| Formula | Space group | Theory | Remark | ΔE_mix vs. C2/m Lu4S4TeSe and C2/m La4S4TeSe [meV/atom] |
|---|---|---|---|---|
| La2Lu2S4SeTe | C2 | DFT-r2SCAN | doubtful: the cell and its end members may not have kept one structure | 30.61 |